DFT results

Pt3Zn2 (P4/mmm) / r2SCAN meta-GGA / interband ε2 (0.5 eV) 72 / interband ε2 (0.75 eV) 61 / interband ε2 (1 eV) 28 / interband ε2 (1.25 eV) 20 / interband ε2 (1.5 eV) 17 / interband ε2 (2 eV) 17
Sr-Zn compound SrZn₂ (P6₃/mmc) / r2SCAN meta-GGA / interband ε2 (3 eV) 8.1 / interband ε2 (5 eV) 4.8
Hf-Ni-Pt compound HfNi₂Pt (Cmcm) / r2SCAN meta-GGA / interband ε2 (0.5 eV) 24 / interband ε2 (0.75 eV) 25 / interband ε2 (1 eV) 27 / interband ε2 (1.25 eV) 42 / interband ε2 (1.5 eV) 40 / interband ε2 (2 eV) 31
Y₃MgAgAu₂Cd₂ (Amm2) / r2SCAN meta-GGA / interband ε2 (3 eV) 7.4 / interband ε2 (5 eV) 6.6
Au3SnBi2 (Cmcm) / r2SCAN+rVV10 / interband ε2 (0.5 eV) 132 / interband ε2 (0.75 eV) 66 / interband ε2 (1 eV) 38 / interband ε2 (1.25 eV) 25 / interband ε2 (1.5 eV) 19 / interband ε2 (2 eV) 17
Lu5In3 (P63/mcm) / r2SCAN meta-GGA / interband ε2 (0.5 eV) 55 / interband ε2 (0.75 eV) 40 / interband ε2 (1 eV) 29 / interband ε2 (1.25 eV) 30 / interband ε2 (1.5 eV) 23 / interband ε2 (2 eV) 19
Sr-Rh-Ga compound Sr₂Rh₂Ga (Immm) / r2SCAN meta-GGA / interband ε2 (3 eV) 10 / interband ε2 (5 eV) 4.0
Mg-Ir-Ga compound Mg₈IrGa₂ (C2/m) / r2SCAN meta-GGA / interband ε2 (0.5 eV) 68 / interband ε2 (0.75 eV) 42 / interband ε2 (1 eV) 28 / interband ε2 (1.25 eV) 27 / interband ε2 (1.5 eV) 34 / interband ε2 (2 eV) 27
La-Cu-Ag-In compound La₃Cu₂AgIn₃ (P6̄2m) / r2SCAN meta-GGA / interband ε2 (0.5 eV) 52 / interband ε2 (0.75 eV) 37 / interband ε2 (1 eV) 36 / interband ε2 (1.25 eV) 39 / interband ε2 (1.5 eV) 28 / interband ε2 (2 eV) 28
Sr-Pd-Zn compound Sr₃Pd₃Zn₈ (Immm) / r2SCAN meta-GGA / interband ε2 (0.5 eV) 87 / interband ε2 (0.75 eV) 46 / interband ε2 (1 eV) 31 / interband ε2 (1.25 eV) 22 / interband ε2 (1.5 eV) 19 / interband ε2 (2 eV) 13
Heusler GdAg₂In / r2SCAN meta-GGA / interband ε2 (0.5 eV) 26 / interband ε2 (0.75 eV) 27 / interband ε2 (1 eV) 27 / interband ε2 (1.25 eV) 23 / interband ε2 (1.5 eV) 28 / interband ε2 (2 eV) 10
Hf₂GeSb (P6₃/mmc) / r2SCAN meta-GGA / interband ε2 (3 eV) 12 / interband ε2 (5 eV) 13